DFT results

r²SCAN+rVV10 gives zinc-blende ZnTe(110) with a cubic HfO$_{2}$(110) overlayer a work per unit area to separate the interface into two free surfaces of 0.801 J/m², a minimum interfacial distance of 1.85 Å and an interface dipole Δ of -1.45 eV.